{"formula": "Pd6SbTe2", "sg": "I4mm", "xc": "r2SCAN", "ρλ product along the least favorable axis [×10⁻¹⁶ Ω m²]": 92.2}
{"formula": "Cs1 Na1 Sb2", "sg": "No. 62", "xc": "r2SCAN+rVV10", "ρλ product along the least favorable axis [×10⁻¹⁶ Ω m²]": 334}
{"formula": "Al2 Ga1 Mg8", "sg": "No. 71", "xc": "r2SCAN", "ρλ product along the least favorable axis [×10⁻¹⁶ Ω m²]": 15.6}
{"formula": "As2 Hf7 P2", "sg": "No. 44", "xc": "r2SCAN", "ρλ product along the least favorable axis [×10⁻¹⁶ Ω m²]": 34.9}
{"formula": "Y2In3Si2", "sg": "C2/m", "xc": "r2SCAN", "ρλ product along the least favorable axis [×10⁻¹⁶ Ω m²]": 25.0}
{"formula": "Ag9 In3 Sr2", "sg": "No. 63", "xc": "r2SCAN", "ρλ product along the least favorable axis [×10⁻¹⁶ Ω m²]": 24.8}
{"formula": "Fe1 Ge3 Mn4", "sg": "No. 162", "xc": "r2SCAN", "ρλ product along the least favorable axis [×10⁻¹⁶ Ω m²]": 28.8, "degree of transport spin polarisation [%]": 45}
{"formula": "Cu5 Mn1 Zn6", "sg": "No. 71", "xc": "r2SCAN", "ρλ product along the least favorable axis [×10⁻¹⁶ Ω m²]": 11.1, "degree of transport spin polarisation [%]": 54}
{"formula": "Nb2 Ta1 W3", "sg": "No. 123", "xc": "r2SCAN", "ρλ product along the least favorable axis [×10⁻¹⁶ Ω m²]": 9.67}
{"formula": "SrZr2F11", "sg": "Ibam", "xc": "r2SCAN", "ρλ product along the least favorable axis [×10⁻¹⁶ Ω m²]": 174, "degree of transport spin polarisation [%]": -100}
{"formula": "Ba3Ag9Au2", "sg": "Immm", "xc": "r2SCAN", "ρλ product along the least favorable axis [×10⁻¹⁶ Ω m²]": 26.3}
{"formula": "Co3 Zn5", "sg": "No. 65", "xc": "r2SCAN", "ρλ product along the least favorable axis [×10⁻¹⁶ Ω m²]": 13.0, "degree of transport spin polarisation [%]": 87}
{"formula": "Ag3Sn2GeTe6", "sg": "C2/m", "xc": "r2SCAN+rVV10", "ρλ product along the least favorable axis [×10⁻¹⁶ Ω m²]": 35.7}
{"formula": "La2Cu4Zn3Al", "sg": "P-4m2", "xc": "r2SCAN", "ρλ product along the least favorable axis [×10⁻¹⁶ Ω m²]": 26.3}
{"formula": "As1 Te3 Y4", "sg": "No. 139", "xc": "r2SCAN+rVV10", "ρλ product along the least favorable axis [×10⁻¹⁶ Ω m²]": 47.6}
{"formula": "Zr6NbPd5", "sg": "Immm", "xc": "r2SCAN", "ρλ product along the least favorable axis [×10⁻¹⁶ Ω m²]": 14.2}
{"formula": "Au6 Mg1 Sb1", "sg": "No. 123", "xc": "r2SCAN", "ρλ product along the least favorable axis [×10⁻¹⁶ Ω m²]": 16.7}
{"formula": "Ge1 N1 Ti1 V1", "sg": "No. 164", "xc": "r2SCAN", "ρλ product along the least favorable axis [×10⁻¹⁶ Ω m²]": 22.7}
{"formula": "Cu5 Ge1 Sn1", "sg": "No. 123", "xc": "r2SCAN", "ρλ product along the least favorable axis [×10⁻¹⁶ Ω m²]": 13.0}
{"formula": "Mg5 Pd3", "sg": "No. 189", "xc": "r2SCAN", "ρλ product along the least favorable axis [×10⁻¹⁶ Ω m²]": 11.9}
{"formula": "MgTaPd4", "sg": "C2/m", "xc": "r2SCAN", "ρλ product along the least favorable axis [×10⁻¹⁶ Ω m²]": 19.2}
{"formula": "Fe1 Ni1 Pt1 Ti1", "sg": "No. 47", "xc": "r2SCAN", "ρλ product along the least favorable axis [×10⁻¹⁶ Ω m²]": 18.5, "degree of transport spin polarisation [%]": -46}
{"formula": "Ba3Ce2ThBi6", "sg": "C2/m", "xc": "r2SCAN+rVV10", "ρλ product along the least favorable axis [×10⁻¹⁶ Ω m²]": 165}
{"formula": "Pt5TlP", "sg": "P4/mmm", "xc": "r2SCAN", "ρλ product along the least favorable axis [×10⁻¹⁶ Ω m²]": 30.8}
{"formula": "Au1 La1 Pd1 Rh1", "sg": "No. 47", "xc": "r2SCAN", "ρλ product along the least favorable axis [×10⁻¹⁶ Ω m²]": 19.0}
{"formula": "Ca3 Ga2 Zn2", "sg": "No. 57", "xc": "r2SCAN", "ρλ product along the least favorable axis [×10⁻¹⁶ Ω m²]": 68.0}
{"formula": "Sc4RuInGa2", "sg": "R-3m", "xc": "r2SCAN", "ρλ product along the least favorable axis [×10⁻¹⁶ Ω m²]": 23.1}
{"formula": "Nb5Mo4Pd", "sg": "P4/mmm", "xc": "r2SCAN", "ρλ product along the least favorable axis [×10⁻¹⁶ Ω m²]": 14.7}
{"formula": "Rh1 Sc3 Zn8", "sg": "No. 160", "xc": "r2SCAN", "ρλ product along the least favorable axis [×10⁻¹⁶ Ω m²]": 68.0}
{"formula": "Ba3GaAlGe2", "sg": "Imm2", "xc": "r2SCAN", "ρλ product along the least favorable axis [×10⁻¹⁶ Ω m²]": 393}
{"formula": "Ba3 In2 Pd4 Zn2", "sg": "No. 164", "xc": "r2SCAN", "ρλ product along the least favorable axis [×10⁻¹⁶ Ω m²]": 42.6}
{"formula": "In2 Pt3 Sn1 Y3", "sg": "No. 38", "xc": "r2SCAN", "ρλ product along the least favorable axis [×10⁻¹⁶ Ω m²]": 44.7}